Calculated properties

We ran PBEsol on TiNb2WCo2 (I4mm) (+3% biaxial strain in the (001) plane) and found that its calculated VBM–CBM gap is 0.00 eV.
We ran AM05 on ordered SnS0.75Te0.25 (Amm2) (+1.6% biaxial strain in the (100) plane) and found that its calculated VBM–CBM gap is 0.00 eV.
We ran HSE06 on Mg4TiSnO8 (P-1) (-1% biaxial strain in the (001) plane) and found that its calculated VBM–CBM gap is 4.34 eV.
We ran PBE0 on Ca6SSe3Te2 (C2/m) and found that its calculated VBM–CBM gap is 3.22 eV.